According to DFT-PBE, the (100) surface of CsRb (P4/mmm) (13.9 Å film) has an average nearest-neighbor distance of 5.161 Å, a z_max − z_min of the slab's atomic positions of 11.56 Å and a minimum interatomic distance of 5.111 Å.

According to DFT-PBE, a (0001) slab of NaMo₃S₃ (P6₃/m) (8.9 Å film) has an average nearest-neighbor distance of 2.544 Å, a z_max − z_min of the slab's atomic positions of 6.702 Å and a minimum interatomic distance of 2.455 Å.

According to DFT-PBEsol, a (112̄0) slab of WC-type MoP (4.8 Å film) has an average nearest-neighbor distance of 2.398 Å, a z_max − z_min of the slab's atomic positions of 3.678 Å and a minimum interatomic distance of 2.338 Å.

At the PBE+D3(BJ) level, a freestanding sheet of TaSe₂ (P6₃/mmc) (4 layers) shows an average nearest-neighbor distance of 2.594 Å, a vertical distance between the top and bottom atoms of 21.97 Å and a mean interlayer distance of 6.198 Å.

According to DFT-r2SCAN, a (100) slab of SrBiO₂I (Cmcm) (8.8 Å film) has an average nearest-neighbor distance of 2.454 Å, a z_max − z_min of the slab's atomic positions of 8.572 Å and a minimum interatomic distance of 2.071 Å.

According to DFT-PBEsol, a (010) slab of Ag₂Se (Cmcm) (11.6 Å film) has an average nearest-neighbor distance of 2.512 Å, a z_max − z_min of the slab's atomic positions of 11.26 Å and a minimum interatomic distance of 2.479 Å.

At the DFT-PBEsol level, a (110) slab of RuIr (P4/mmm) (7.6 Å film) shows an average nearest-neighbor distance of 2.579 Å, a z_max − z_min of the slab's atomic positions of 5.544 Å and a minimum interatomic distance of 2.570 Å.

According to DFT-PBEsol, a (112̄0) slab of CoAg (P6̄m2) (8.0 Å film) has an average nearest-neighbor distance of 2.437 Å, a z_max − z_min of the slab's atomic positions of 7.098 Å and a minimum interatomic distance of 2.215 Å.

According to DFT-PBE, a (112̄0) slab of NbMoN₂ (P6₃/mmc) (4.3 Å film) has an average nearest-neighbor distance of 2.067 Å, a z_max − z_min of the slab's atomic positions of 2.777 Å and a minimum interatomic distance of 2.019 Å.

According to DFT-PBE, a (001) slab of CdSe (Fm3̄m) (17.2 Å film) has an average nearest-neighbor distance of 2.815 Å, a z_max − z_min of the slab's atomic positions of 14.56 Å and a minimum interatomic distance of 2.769 Å.

According to PBE+D3(BJ), a sheet of Ge2CO2 (I-4m2) (5 layers) has an average nearest-neighbor distance of 1.846 Å, a vertical distance between the top and bottom atoms of 29.07 Å and a mean interlayer distance of 6.220 Å.

At the DFT-PBE level, the (100) surface of Hf3ZrN4 (Imm2) (6.3 Å film) shows an average nearest-neighbor distance of 2.142 Å, a z_max − z_min of the slab's atomic positions of 4.721 Å and a minimum interatomic distance of 2.063 Å.

At the PBE+D3(BJ) level, a freestanding sheet of ZrSnSe₄ (P2/m) (2 layers) shows an average nearest-neighbor distance of 2.690 Å, a vertical distance between the top and bottom atoms of 9.299 Å and a mean interlayer distance of 6.089 Å.

At the DFT-PBEsol level, the (11-20) surface of PbSnSSe (R3m) (6.3 Å film) shows an average nearest-neighbor distance of 2.640 Å, a z_max − z_min of the slab's atomic positions of 4.117 Å and a minimum interatomic distance of 2.424 Å.

According to DFT (LDA), a (111) slab of Cs₂SnCl₆ (Fm3̄m) (11.5 Å film) has an average nearest-neighbor distance of 2.666 Å, a z_max − z_min of the slab's atomic positions of 8.590 Å and a minimum interatomic distance of 2.423 Å.

At the DFT-PBE level, a (0001) slab of Mg₃Au (P6₃/mmc) (17.0 Å film) shows an average nearest-neighbor distance of 2.767 Å, a z_max − z_min of the slab's atomic positions of 15.55 Å and a minimum interatomic distance of 2.721 Å.

According to DFT-PBEsol, a (100) slab of alpha-cristobalite SiO₂ (P4₁2₁2) (5.0 Å film) has an average nearest-neighbor distance of 1.632 Å, a z_max − z_min of the slab's atomic positions of 2.129 Å and a minimum interatomic distance of 1.618 Å.

At the rev-vdW-DF2 level, a freestanding sheet of VOCl (Pmmn) (1 layer) shows an average nearest-neighbor distance of 2.083 Å, a vertical distance between the top and bottom atoms of 5.169 Å, a unit cell dimension a of 3.321 Å and a b lattice parameter of 3.746 Å.

According to DFT-PBEsol, a (101̄0) slab of Ti₂CN (R3̄m) (5.2 Å film) has an average nearest-neighbor distance of 1.945 Å, a z_max − z_min of the slab's atomic positions of 4.171 Å and a minimum interatomic distance of 1.917 Å.

At the DFT-r2SCAN level, a (100) slab of BSbO₄ (I4̄) (4.8 Å film) shows an average nearest-neighbor distance of 1.498 Å, a z_max − z_min of the slab's atomic positions of 3.790 Å and a minimum interatomic distance of 1.352 Å.

According to DFT-PBEsol, a (010) slab of Hg₂Zn₃S₄Se (Imm2) (4.0 Å film) has an average nearest-neighbor distance of 2.306 Å, a z_max − z_min of the slab's atomic positions of 2.828 Å and a minimum interatomic distance of 2.236 Å.

According to DFT-PBE, a (100) slab of rutile-type IrO₂ (6.8 Å film) has an average nearest-neighbor distance of 1.970 Å, a z_max − z_min of the slab's atomic positions of 6.591 Å and a minimum interatomic distance of 1.966 Å.

At the DFT-PBE level, a film, in (0001) orientation, of Li₃Bi (about 8 Å thick, with K for the outermost Li) shows an average nearest-neighbor distance of 2.986 Å, a vertical distance between the top and bottom atoms of 8.519 Å and a nearest-neighbour separation between a substitutional atom and the host film of 3.454 Å.

At the DFT-PBEsol level, a (112̄0) slab of TaMoCN (P6̄m2) (5.4 Å film) shows an average nearest-neighbor distance of 2.089 Å, a z_max − z_min of the slab's atomic positions of 4.322 Å and a minimum interatomic distance of 2.011 Å.

According to DFT (LDA), a (010) slab of FeCoNi (Imm2) (5.2 Å film) has an average nearest-neighbor distance of 2.395 Å, a z_max − z_min of the slab's atomic positions of 3.470 Å and a minimum interatomic distance of 2.392 Å.

According to PBE+D3(BJ), a freestanding sheet of TaMoSe₂S₂ (Cm) (2 layers) has an average nearest-neighbor distance of 2.467 Å, a vertical distance between the top and bottom atoms of 9.306 Å and a mean interlayer distance of 6.056 Å.

At the DFT-PBEsol level, the (11-20) surface of RuRh (R-3m) (4.0 Å film) shows an average nearest-neighbor distance of 2.494 Å, a z_max − z_min of the slab's atomic positions of 2.474 Å and a minimum interatomic distance of 2.403 Å.

At the DFT-PBEsol level, a (010) slab of Ga₂S₂Se (Cc) (13.1 Å film) shows an average nearest-neighbor distance of 2.313 Å, a z_max − z_min of the slab's atomic positions of 11.95 Å and a minimum interatomic distance of 2.228 Å.

At the DFT-PBE level, the (10-10) surface of Hf2ZrC3 (P-3m1) (5.7 Å film) shows an average nearest-neighbor distance of 2.142 Å, a z_max − z_min of the slab's atomic positions of 4.346 Å and a minimum interatomic distance of 2.128 Å.

According to DFT-PBE, the (10-10) surface of NbC (P63/mmc) (8.1 Å film) has an average nearest-neighbor distance of 2.184 Å, a z_max − z_min of the slab's atomic positions of 6.655 Å and a minimum interatomic distance of 2.150 Å.

According to DFT-PBEsol, a (0001) slab of rhombohedral Bi (15.5 Å film) has an average nearest-neighbor distance of 3.070 Å, a z_max − z_min of the slab's atomic positions of 13.39 Å and a minimum interatomic distance of 3.069 Å.

According to DFT-PBEsol, a (110) slab of Fe₃NiB₂ (Fmm2) (3.6 Å film) has an average nearest-neighbor distance of 1.970 Å, a z_max − z_min of the slab's atomic positions of 2.452 Å and a minimum interatomic distance of 1.828 Å.